According to r2SCAN+rVV10, C16H16Au2Cl4CuN10 (space group C2/m, No. 12) has a mean Bader charge (Cu) of 1.25 e, a mean Bader charge (Au) of 0.84 e, a mean Bader charge (C) of 0.63 e, a mean Bader charge (N) of -1.34 e, a mean Bader charge (H) of 0.12 e and a mean Bader charge (Cl) of -0.38 e.
At the r2SCAN level, Ti4CBi2N (space group P-3m1, No. 164) shows an energy of formation of -0.80 eV per atom.
According to r2SCAN, Hf3RhIrCuAl3 (space group P-6, No. 174) has an elastic constant (C11) of 268 GPa, an elastic constant (C12) of 101 GPa, an elastic constant (C13) of 136 GPa, an elastic constant (C33) of 199 GPa and an elastic constant (C44) of 112 GPa.
At the HSE06 level, silver zirconium chloride (AgZrCl6) (space group C2/m, No. 12) shows a computed band gap of 1.59 eV.